DFT results

Q: What does HSE06 hybrid DFT give for CdS (No. 186)?
A: The calculated band gap is 2.17 eV.
Experimentally, CdS (sphalerite, F-43m) has a band gap of 2.42 eV (298 K).

Task: estimate the optB88-vdW result for ordered Hf0.25Ti0.75S1.75Se0.25 (No. 156) (at 4.5 GPa).
Answer: density of electronic states g(E) within roughly 0.4 eV on either side of the Fermi level 0.204 states/eV per atom

Task: estimate the PET-OMAD-S (machine-learned potential) result for Mg14SiBi (Amm2) (-1.5% biaxial strain in the (001) plane).
Answer: volume 21.9 A^3/atom

Task: estimate the AM05 result for Cs2Zn3N2S (No. 191).
Answer: calculated band gap 0.37 eV

Task: estimate the r2SCAN meta-GGA result for Cs2NaLaCl6 (No. 123) (ordered P4/mmm structure with 33% unlike-atom pairs).
Answer: volumetric mass density 3.058 g/cm^3 and average nearest-neighbor distance 2.906 Å
Measurements on Cs2NaLaCl6 (elpasolite, Fm-3m) find a density of 3.26 g/cm³ (single crystal, Ce-doped).

Q: What does DFT (PBEsol) give for VGe3 (No. 223) (ε = +2.4% along [111], all other strain components zero)?
A: The density of electronic states g(E) within roughly 0.2 eV on either side of the Fermi level is 0.584 states/eV per atom, the spin polarization around the Fermi energy is -31.47 %, the largest local spin magnetic moment μ_spin is 1.456 Bohr magnetons, the E(ε) − E(0) is 2.388 meV per atom and the uniaxial stress (tension positive) is 2.342 GPa.

Q: What does DFT (PBEsol) give for Na3SbAs2Cl2 (No. 42) (at 1.5 GPa)?
A: The longest Na bond length in the first coordination shell is 3.457 Å and the ΔV/V0 is -5.161 %.

Q: What does WC give for MnFe2Pt (P3m1)?
A: The net spin moment is 0.48 Bohr magnetons per atom.